Calculated properties

FeCo₃Ni₃ [#176]; MACE-MPA-0 (machine-learned potential); cell volume per atom: 11.1 A^3/atom